Task: estimate the PBEsol+SOC result for a (10-10) film of MgLaCu2 (about 8 Å thick, with Co for the outermost Cu).
Answer: work function 3.09 eV

Task: estimate the DFT (PBEsol) result for the (110) surface plane of orthorhombic La2Rh2Au (Cmmm, No. 65) (t_film = 11.4 Å).
Answer: work function 2.66 eV

Task: estimate the DFT-LDA result for the (10-10) surface plane of trigonal NbMo2 (P-3m1, No. 164) (t_film = 7.8 Å).
Answer: work function 3.76 eV

Q: What does HSE06 hybrid DFT give for the (001) surface of LaNiGe2 (Pnma) (10.5 Å film)?
A: The work function is 3.81 eV.

Q: What does r2SCAN+rVV10 give for the (11-20) surface plane of hexagonal MoRu4Co (P-6m2, No. 187) (t_film = 4.0 Å)?
A: The work function is 4.31 eV.

Task: estimate the BEEF-vdW result for the (10-10) surface of LuIrSn (P-62m) (6.4 Å film).
Answer: work function 3.86 eV

Task: estimate the HSE06 hybrid DFT result for a (010) film of Ca2PdAu (about 9 Å thick (on the ordered crystal's own axes), with Zn for the outermost Au).
Answer: work function 3.08 eV

Task: estimate the AM05 result for the (001) surface of W6Mo (Fmmm) (15.6 Å film).
Answer: work function 4.40 eV

Q: What does r2SCAN meta-GGA give for the (10-10) surface plane of hexagonal Zr2TiAl3 (P63/mmc, No. 194) (t_film = 4.7 Å)?
A: The work function is 3.86 eV.

Q: What does MS-B86bl give for a 2D sheet of trigonal Cr2PdTe6 (P-31m, No. 162) (number of layers: 1)?
A: The work function is 5.01 eV.

Q: What does r2SCAN meta-GGA give for the (100) surface of Nb2In5 (P4/mbm) (5.0 Å film)?
A: The work function is 4.48 eV.

Task: estimate the SG4 result for the (001) surface of Pt2Cu13 (P-1) (10.9 Å film).
Answer: work function 4.59 eV

Task: estimate the r2SCAN meta-GGA result for a (110) film of BaPdGa (about 10 Å thick (on the ordered crystal's own axes), with Ca for the outermost Ba).
Answer: work function 2.64 eV

Q: What does vdW-DF-C09 give for the (10-11) surface plane of rhombohedral Rh4NiSi2 (R-3m, No. 166) (t_film = 10.3 Å)?
A: The work function is 4.43 eV.

Task: estimate the DFT (PBEsol) result for the (001) surface plane of cubic Cr2Al3 (P4132, No. 213) (t_film = 8.1 Å) (remark: doubtful).
Answer: work function 4.33 eV

Task: estimate the HSE06 hybrid DFT result for the (001) surface plane of orthorhombic YPd2Ga (Pnma, No. 62) (t_film = 8.3 Å).
Answer: work function 3.70 eV